Compound  Space group  Theory  Result
TlAlI4  P21/c  r2SCAN shifted to the HSE06 gap + SOC  long-wavelength refractive index 2.10; high-frequency dielectric constant ε∞ 4.41; index of refraction at 589 nm 2.20; birefringence in the long-wavelength limit 0.020; optical birefringence at 589 nm 0.024; reciprocal dispersive power 16
rhombohedral Ti3NiS6  #148  DFT-r2SCAN  number of electrons in occupied 3d states per Ni atom 8.6; occupied Ni 3d band center relative to the Fermi level -2.47 eV; number of electrons in occupied 3d states per Ti atom 2.7; occupied Ti 3d band center relative to the Fermi level -3.42 eV; number of electrons in occupied 3p states per S atom 4.6; occupied S 3p band center relative to the Fermi level -3.98 eV
monoclinic VCdCsCl6  #5  r2SCAN+U+rVV10  energy above the convex hull 46 meV per atom; mass per unit volume 2.98 g cm⁻³
tetragonal BiPd6Te  #123  DFT-r2SCAN  Pd 4d PDOS at EF (states/eV/Pd atom) 0.71; Bi 6s PDOS at EF (states/eV/Bi atom) 0.073; Bi 6p PDOS at EF (states/eV/Bi atom) 0.67; Te 5s PDOS at EF (states/eV/Te atom) 0.059; Te 5p PDOS at EF (states/eV/Te atom) 1.22
rhombohedral AuRh2Si4  #166  DFT-r2SCAN  plasma frequency ωp 6.34 eV; RMS Fermi velocity 8.68 ×10⁵ m/s; ρ0λ product 10.9 ×10⁻¹⁶ Ω m²; min. plasma freq. 4.35 eV; ωp,max 7.12 eV; ρ × λ (best axis) 8.71 ×10⁻¹⁶ Ω m²
kesterite SnBeCu2Se4  -  DFT-r2SCAN  slope of Eg versus pressure 45.1 meV/GPa; theoretical band gap volume deformation potential -3.06 eV; theoretical dE_g^dir/d ln V -3.06 eV; bulk modulus 68.0 GPa
tetragonal Rh4Mg3Ge  #123  DFT-r2SCAN  heat of formation -0.63 eV per atom
AcCdSi  Imma  DFT-r2SCAN  avg. Im ε_inter for λ from 800 to 2500 nm 23
Mg2TiCo5B2  P4/mbm  DFT-r2SCAN  unscreened free-electron (Drude) plasma energy 3.10 eV; unscreened plasma energy (minimum over polarisation directions) 2.51 eV; lowest volume plasmon energy Ep 16.77 eV; solar-weighted absorptance of an optically thick sample 46 %; daylight transmittance of a 10 nm film 22 %; hyperbolic bandwidth 0.00 eV
monoclinic C2H14B2N2  #14  r2SCAN+rVV10  average QTAIM atomic volume of C 9.3 Å^3; average QTAIM atomic volume of H 7.6 Å^3; average QTAIM atomic volume of B 2.7 Å^3; average QTAIM atomic volume of N 11.2 Å^3
triclinic CrPdTe6  #2  r2SCAN+rVV10  magnetic moment 0.00 μB per atom
tetragonal PtYAsO  #129  DFT-r2SCAN  ratio of absorption cross-section to particle volume for a small sphere suspended in water at wavelengths of 400 to 700 nm 8.1 μm²/μm³; ratio of absorption cross-section to particle volume for a small sphere suspended in water at wavelengths of 700 to 1350 nm 19 μm²/μm³
orthorhombic Co3Ba2N2  #64  DFT-r2SCAN  magnetic moment 0.00 μB per atom
rhombohedral Cu3Ni6Co2  #166  DFT-r2SCAN  heat of formation 0.02 eV per atom
Sc6Ni5Ir  Cmmm  DFT-r2SCAN  modulus of elasticity in shear 50.3 GPa; elastic modulus 133 GPa; Poisson's ratio (μ) 0.32; mass per unit volume 6.62 g cm⁻³; bulk modulus 125 GPa; A^U 0.09
trigonal IrYCaO6  #163  DFT-r2SCAN  magnetic moment 0.22 μB per atom
ZrTi5  C2/c  DFT-r2SCAN  logarithmic volume derivative of the magnetic moment 5.00; bulk modulus 99.5 GPa
orthorhombic Ir3Pr2Ge5  #72  DFT-r2SCAN  Pr 5d PDOS at EF (states/eV/Pr atom) 0.44; Ir 5d PDOS at EF (states/eV/Ir atom) 0.36; Ge 4s PDOS at EF (states/eV/Ge atom) 0.030; Ge 4p PDOS at EF (states/eV/Ge atom) 0.23
hexagonal GdPo  #187  r2SCAN+rVV10  Fermi-level density of states g(EF) in the presence of SOC 0.13 per eV per atom
orthorhombic Al2CaSr5O8F2  #42  r2SCAN shifted to the HSE06 gap  direct absorption edge (α = 1 μm⁻¹) 6.45 eV; theoretical onset–gap separation (E_onset − E_gap) 0.45 eV; direct absorption edge (α = 10 μm⁻¹) 7.17 eV; absorption coefficient at 589 nm from direct transitions 0.00 per μm; η_max of an ideal 0.5 μm thick solar cell (direct transitions only) 0.0 %
monoclinic GaZnRh  #12  DFT-r2SCAN  average Rh Bader charge -0.73 e; average Zn Bader charge 0.27 e; average Ga Bader charge 0.46 e
monoclinic Li3VH2P2O9  #12  r2SCAN+U  theoretical direct gap Eg^dir 1.80 eV
tetragonal InCuPtPd  #119  DFT-r2SCAN  modulus of elasticity in shear 56.3 GPa; elastic modulus 152 GPa; Poisson's ratio (μ) 0.35; mass per unit volume 13 g cm⁻³; bulk modulus 172 GPa; A^U 0.65
orthorhombic SnScAuS3  #63  r2SCAN + SOC  valence-band spin splitting 0.00 meV; valence-band spin-splitting coefficient α 0.00 eV Å; spin splitting ΔCB 0.00 meV; CB spin-splitting coefficient α 0.00 eV Å